First-principles data

Mg2Hg3SSe4 [R3m] by BEEF-vdW → cell volume per atom 29 Å^3/atom
AuHf₅ [C2/m] by r²SCAN → cell volume per atom 21 Å^3/atom